Simulation summary

rock-salt barium oxide, hole-type charge carriers by PBEsol on HSE06 bands + spin-orbit coupling (remark: The power factor isn't converged with the carriers' mesh of wavevectors) => density of states mass of all valleys at 300 K 3.1 m_e, effective density of states at 300 K 14 ×10¹⁹ per cm³, modelled Seebeck coefficient at 1e18 per cm3 at 300 K 590 μV/K, modelled highest power factor at 300 K 6.8 μW/(cm K²), electronic permittivity 3.70, highest phonon energy 50 meV
Rb2Ca2Si3O9 (Pc) by DFT (r2SCAN) => strongest Raman line 653 cm-1, strongest Raman line percent of area 10, strongest Raman line efficiency 7.0 ×10⁻⁹ per cm per sr, total Raman efficiency 72 ×10⁻⁹ per cm per sr, mean electronic permittivity 2.49
Ba2SiTe2S2 (P21/m), at 300 K by r²SCAN+rVV10 => lattice thermal conductivity (a) 1.2 W/(m K), lattice thermal conductivity (b) 1.9 W/(m K), lattice thermal conductivity (c) 1.3 W/(m K)
SrBiGaO5 (C2/c, monoclinic), conduction electrons by HSE06 + spin-orbit coupling => Seebeck coefficient at 300 K (doping 1e+18 per cm³) -368 μV/K, Seebeck coefficient at 300 K (doping 1e+19 per cm³) -181 μV/K, Seebeck coefficient at 300 K (doping 1e+20 per cm³) -54 μV/K
CaCd2Sb2 (P-3m1, trigonal), hole-type charge carriers by HSE06 + spin-orbit coupling => highest power factor over relaxation time (300 K) 5.0 ×10¹⁰ W/(m K² s), highest power factor over relaxation time (600 K) 13 ×10¹⁰ W/(m K² s), highest power factor over relaxation time (900 K) 23 ×10¹⁰ W/(m K² s)
NH4BAsO4F (Cc, monoclinic), hole-type charge carriers by HSE06 + spin-orbit coupling (remark: The holes are so heavy that they may hop rather than move in bands, which the calculation assumes) => highest power factor over relaxation time (300 K) 5.1 ×10¹⁰ W/(m K² s), highest power factor over relaxation time (600 K) 4.7 ×10¹⁰ W/(m K² s), highest power factor over relaxation time (900 K) 4.6 ×10¹⁰ W/(m K² s)
BaPd2S4 (P2_1/m, monoclinic) by DFT (r2SCAN) => band gap's slope at 300 K (by vibrations at a fixed lattice) -0.44 meV/K, band gap's zero point shift (by vibrations at a fixed lattice) -86 meV, band gap's shift at 300 K (by vibrations at a fixed lattice) -181 meV
NaTa3O8 (Ibam) by DFT (r2SCAN) => nearest neighbours (Ta–O) 1.93 Å, nearest neighbours (Na–O) 2.52 Å